DFT results

Crystal & Space group & Method & ρ [g/cc] & Average distance from each atom to its closest neighbor [angstrom] & a-axis length [angstrom] & Unit-cell parameter b [angstrom] & Cell length c [angstrom] & Angle between the a and c axes of the conventional cell [°] \\
\hline
InN6Y5 & P2/m, No. 10 & DFT (PBEsol) & 6.341 & 2.392 & 5.917 & 3.419 & 8.328 & 90.59 \\